Simulation summary

Al6Sr5 [P-6m2], Hf_Sr (14-fold site), 1-in-20 replacement by r²SCAN+SOC → density of electronic states g(E) within roughly 0.4 eV on either side of the Fermi level 0.513 states/eV per atom
InSc2YN [P4/mmm], Y_Sc^{0}, 30-atom supercell, referenced to the pure elements by optB88-vdW (remark: doubtful: it includes the strain energy of another functional's geometry) → ΔEf 0.28 eV
CaLa2Zn [Immm], (010) surface, 10.8 Å film by HSE06 (remark: doubtful: it includes the strain energy of another functional's geometry) → specific surface energy 0.61 J m⁻²
W2Se3Te [P3m1], neutral Se vacancy (site 3 of 6), 36-atom cell by GW (G0W0@r²SCAN) (remark: doubtful) → theoretical width of the largest electronic gap close to EF 0.400 eV